Simulation summary

crystal  space group  functional  net magnetization [μB/atom]
MnCu$_{14}$Ge  P4/mmm, no. 123  r2SCAN  0.27
Ti$_8$Co$_7$Ir  I4/mmm, no. 139  r2SCAN  0.44